Simulation summary

Calculations on the reaction Ru(dmbd)(CO)3* → Ru(CH3C(CH)C(CH2)CH3)(CO)3* + H* on Ru(0001) precovered with 5.0 O per nm² (1.59 nm² cell, dmbd: 2,3-dimethylbutadiene) with r2SCAN+rVV10//rev-vdW-DF2 (remark: the same calculation in rev-vdW-DF2 missed its lab check on clean surfaces' barriers; it binds differently on the clean surface) yield a transition-state energy relative to that on the clean surface, both referenced to the gas phase of 1.66 eV.
With LAK on r2SCAN geometries, we obtain for an O atom (bonded to 1 In and 3 Zn; 3.91 Å from the defect) at interstitial H (charge +1; as a hydroxyl; nearest metals Zn at 2.5 Å, Zn at 2.5 Å, Zn at 2.6 Å, Zn at 2.7 Å and Zn at 2.8 Å) in amorphous oxide of In and Zn in the atomic ratio 1:5 (remark: such values missed their lab check; a learned potential made the glass; includes a lasting rearrangement of the glass) a ¹⁷O quadrupole coupling constant (C_Q) of 1.86 MHz.
With HISS, we obtain for Te_O in monoclinic ZrO2 (O site surrounded by 3 Zr atoms averaging 2.09 Å away, m_tot(q = +1) = 1 μB, m_tot(q = 0) = 0 μB) (remark: it has rearranged away from the named sites; one charge is never the lowest (negative U); such values missed their lab check) a FWHM at 0 K of the luminescence from electron capture by a centre of charge +1 of 0.52 eV.
With HSE06, we obtain for Ga on C's site in 3C-SiC (space group F-43m) (charge -1) an isotropic on-site force constant of Ga of 24.9 eV/Å².
Calculations on interfacial Cl in the Mo(110)/Ta-TaN(0001) coincidence interface (Ta-terminated TaN, WC structure type) (solute on an Mo site, 0.6 Å from the interface, 1.05 nm²/solute, 15:14 matched surface cells, rotated 0.4°, TaN strained by 1.4%/-0.7%) with r²SCAN (remark: not checked against measurements; an idealized interface, with no sites tried inside the TaN) yield a segregation energy ΔE_seg from a bulk Mo substitutional site (negative if bound) of -0.66 eV.
Calculations on an F atom (in F4S, which has no bond to the surface; bonded to S; F-S 1.56 Å; one of 2 alike) of reacted SF6 (split into F4S (with no bond to the surface) and 2 × F (on Si)) on Si(100)-(2×1), with one H on each dimer atom (coverage 0.85 per nm²) with PBEsol ΔSCF on r2SCAN+rVV10 geometries (remark: not checked against measurements; other products may be lower; less sure, as electrons probably drifted into a level that the hole pulls down) yield a ΔBE(F 1s) vs. F bonded to S in SF6(g) of -1.78 eV.
With DLPNO-CCSD(T)/CBS//B3LYP-D4 plus ωB97M-V/SMD solvation, we obtain for Si–H bond oxidation in SiHF2-H by aqueous HO2⁻ (pathway other than the lowest located, oxidation via two or more elementary steps, 3 additional waters treated explicitly, 1 molar etchant) (remark: this method missed its lab check; rough, as a constrained structure stands in for a saddle) a Δ‡G at 25 °C (greatest increase from the reactants or any preceding local minimum) of 80.8 kJ mol⁻¹.
With r2SCAN on r2SCAN+rVV10 geometries, we obtain for the reaction La-O + H2O → La-OH + H-O of one molecule with one La-O bond in amorphous LaAlO3 (at the bond with the lowest transition state found) (remark: barely checked against measurements; a learned potential made the glass; probably about 0.2 eV too low, to judge by coupled cluster on molecules; the search is unsure in glasses with a metal; the molecule may have easier ways to react; the attacked bond doesn't fully break) an E_act with respect to the molecule's most favorable state next to the bond of 0.04 eV.
Calculations on IrHCl2 → IrCl2 + H (gas phase) with B2GP-PLYP-D3(BJ)//ωB97X-D3(BJ) (remark: not checked against measurements) yield a BDE at 0 K of 2.68 eV.
Calculations on the gas-phase reaction Zr(NEt2)(OMe)3 → Zr(NHEt)(OMe)3 + C2H4 with ωB97M(2)//PBE0-D3(BJ) (remark: not checked against measurements) yield a ΔH‡ (298 K), one step of 275.2 kJ mol⁻¹.
With PBE0-D3(BJ)//ωB97X-D3(BJ), we obtain for the gas-phase dissociative ionization e⁻ + Al(NEtMe)2 → Al(NEtMe) + NEtMe⁺ (rearranged) + 2 e⁻ (remark: not checked against measurements) a thermochemical threshold at 0 K of 7.23 eV.
Calculations on the gas-phase dissociative ionization e⁻ + RuCp2 → RuCp⁺ + Cp + 2 e⁻ with ωB97M-V//ωB97X-D3(BJ) (remark: not checked against measurements) yield a thermochemical threshold at 0 K of 11.59 eV.
Calculations on polar orthorhombic (Pca21) HfO2 with Sc on 6.25% of the cation sites, compensating vacancies on 1.56% of the O sites and uncompensated vacancies on 1.56% of the O sites (stress-free, one quasi-random Hf30Sc2O62 cell, uniform polarization reversal with the polar and spacer layers swapping roles) with HSE06 on r2SCAN+rVV10 geometries (remark: another path to the same state is lower) yield a theoretical band-gap energy (at the transition state) of 2.27 eV.
With r2SCAN+rVV10, we obtain for an antiparallel PtSe2/HfS2 heterobilayer (PtSe2 on top) sliding from AbC AcB to AbC BaC stacking (stacking order: bottom → top, anions: uppercase, in-plane lattices: strained to match) (remark: not checked against measurements) a sliding barrier (out of AbC AcB stacking) of 21.80 meV per unit cell, a sliding barrier per area (out of AbC AcB stacking) of 1.882 meV/Å², a sliding barrier (out of AbC BaC stacking) of 6.97 meV per unit cell and a peak interlayer shear stress (out of AbC AcB stacking) of 381 MPa.
With r2SCAN+rVV10, we obtain for a bilayer of α-In2Se3-type Ga2Se3 (fourfold side up) on α-In2Se3-type Ga2Se3 (fourfold side down) in AbBcA BcAaB stacking (site order: bottom to top, uppercase = anion) (remark: not checked against measurements) a spacing of the atomic planes bounding the van der Waals gap of 3.190 angstrom and a layer-breathing phonon frequency with the layers treated as rigid of 22.2 cm^-1.
Calculations on the gas-phase reaction WI3 → WI2 + I with PBE0-D3(BJ) yield a bond dissociation enthalpy, ΔH_298 of 293.1 kJ mol⁻¹ and a ΔrS(298 K, 1 bar) of 139 J/(mol K).
With ωB97X-D3(BJ), we obtain for gaseous MnCl(CO)2 (name: dicarbonylchloromanganese) a R_Mn–Cl of 2.200 angstrom, a Mn(center)–C(ligand) distance of 2.030 angstrom, a C–Mn–C interatomic angle of 97 °, a narrowest C–Mn–Cl angle of 131 ° and a ∠(C–Mn–Cl)_max of 132 °.
Calculations on a C atom (bonded to 3 H and C) of intact adsorbed EtOH on bare Al(111) (coverage 0.91 per nm²) with RPBE ΔSCF on r2SCAN+rVV10 geometries (remark: not checked against measurements; the hole is probably overscreened in this small cell) yield a core-level C 1s binding-energy shift (relative to C bonded to 3 H and C in gaseous EtOH, after adding the adsorbate-free surface's work function) of -0.74 eV.
Calculations on the gas-phase oxidative addition Ru(cymene) + HCl → RuH(cymene)Cl (cymene: p-cymene) with PW6B95-D3(BJ)//ωB97X-D3(BJ) (ωB97X-V for some structures) (remark: the same calculation in ωB97M-V missed its lab check on transition metals' reaction enthalpies) yield a molar reaction enthalpy ΔrH at T = 298 K of -240.4 kJ mol⁻¹.
Calculations on C on Si's site next to P on Si's site in alpha-quartz SiO2 (space group P3221) (charge 0, spin 1/2, about C1 symmetry, nucleus: O with 2 Si at 1.60 Å, 2.89 Å from the atom with the most spin) with r2SCAN on HSE06 geometries (remark: this charge is never the stable one; in a test radical the isotropic part was over 25% off the all-electron value) yield an isotropic hyperfine parameter a for ¹⁷O of -23.7 MHz and a uniaxial hyperfine constant b of the oxygen-17 nucleus (A∥ = a + 2b) of -3.01 MHz.
Calculations on a Si atom (bonded to 4 O at 1.63 to 1.65 Å; 0.2 Å into the amorphous HfO2 from the interface) in a stack of a-HfO2-coated a-SiO2 with HSE06 (remark: one small model of the interface) yield a ground-state IAO charge of Si of 1.75 e.
With r²SCAN, we obtain for a Zn atom (bonded to 4 O at 1.90 to 2.01 Å) in a-InGaZnO (In:Ga:Zn = 5:1:3) (pristine structure from quench run 2) (remark: such values missed their lab check; a learned potential made the glass) a C_Q (e²qQ/h) of ⁶⁷Zn of 16.8 MHz and an electric field gradient asymmetry parameter of 0.27.
Calculations on O on Se's site beside O on Se's site across the layer in free-standing monolayer 2H-WSe2 with rev-vdW-DF2 (remark: not checked against measurements) yield a defect formation energy in the neutral charge state, with chemical potentials set by O2 gas and solid Se of -3.86 eV.
With transition-state theory on optB88-vdW//r2SCAN+rVV10, we obtain for tetrakis(dimethylamido)hafnium adsorbed on clean Mo(110) (10 Pa gas pressure, 1.12 nm² cell) (remark: not checked against measurements) a log10 θ_mol,eq (fractional, non-reactive) at 250 °C of 0.0.